Crystal  Case  Theory  Remark  Hf 4f7/2 binding energy shift relative to the substrate peak [eV]
hydroxyl-covered monoclinic HfO2(-111) with OH densities of 2.3 nm⁻² (terminal) and 2.3 nm⁻² (bridging)  surface Hf atom (bonded to 6 O, and to Cl of the adsorbate; 1.5 Å below the adsorbate-free surface's top heavy atom) beside intact adsorbed SiH3Cl, adsorbate coverage of 0.76 per nm²  HSE06 ΔSCF on r2SCAN+rVV10 geometries  its lab check passed, but had no case like this; partly dissociated, with a bond stretched by over 18%; at best metastable, as a reacted form is lower; less sure for a transition metal in a compound  0.22